Calculated properties

formula; space group; method; result; expt.
D8m pentatungsten trisilicide; -; the RPA on formation and cohesion (on r²SCAN's orbitals); "cohesive energy in the random-phase approximation 7.07 eV per atom; RPA formation energy -0.125 eV per atom"; formation enthalpy -134.4 kJ/mol, or -0.1741 eV/atom (tetragonal)
Sr₂Mg(CO₃)₃; P31c; the RPA on formation and cohesion (on r²SCAN's orbitals); "cohesive energy in the random-phase approximation 5.55 eV per atom; RPA formation energy -2.36 eV per atom"; -
Zr₃Tc₂Zn; P4/mmm; the RPA on formation and cohesion (on r²SCAN's orbitals); cohesive energy in the random-phase approximation 5.85 eV per atom; -
SiAs₄Te₈; F4̄3m; the RPA on formation and cohesion (on r²SCAN's orbitals); "cohesive energy in the random-phase approximation 2.55 eV per atom; RPA formation energy 0.02 eV per atom"; -
Y₅Ir₃; P6₃/mcm; the RPA on formation and cohesion (on r²SCAN's orbitals); "cohesive energy in the random-phase approximation 6.14 eV per atom; RPA formation energy -0.753 eV per atom"; -
HfAs2; Pnma; the RPA on formation and cohesion (on r²SCAN's orbitals); "cohesive energy in the random-phase approximation 4.80 eV per atom; RPA formation energy -0.80 eV per atom"; -
NaSbP₂S₆; P2₁; the RPA on formation and cohesion (on r²SCAN's orbitals); "cohesive energy in the random-phase approximation 3.19 eV per atom; RPA formation energy -0.51 eV per atom"; -
Tc3Ni; P63/mmc; the RPA on formation and cohesion (on r²SCAN's orbitals); "cohesive energy in the random-phase approximation 6.38 eV per atom; RPA formation energy -0.116 eV per atom"; -
NaSi₂N₃; Cmc2₁; the RPA on formation and cohesion (on r²SCAN's orbitals); "cohesive energy in the random-phase approximation 5.19 eV per atom; RPA formation energy -1.151 eV per atom"; -
HfPtAl; P6̄2c; the RPA on formation and cohesion (on r²SCAN's orbitals); "cohesive energy in the random-phase approximation 6.10 eV per atom; RPA formation energy -1.05 eV per atom"; -
Ti5Bi4; I4/m; the RPA on formation and cohesion (on r²SCAN's orbitals); cohesive energy in the random-phase approximation 3.86 eV per atom; -
ZrNi₂Al₅; I4/mmm; the RPA on formation and cohesion (on r²SCAN's orbitals); cohesive energy in the random-phase approximation 4.41 eV per atom; -